DFT results

triclinic MnSeSN3Cl2 (space group P-1, no. 2) | LAK | maximum local spin moment 2.607 μ_B
cubic Sr2RuAlO6 (space group Fm-3m, no. 225), +2% isotropic strain within the (001) plane | r2SCAN (remark: not the ground state) | maximum local spin moment 1.971 μ_B | strain energy per atom 8.948 meV per atom | average in-plane stress (tensile positive) 6.274 GPa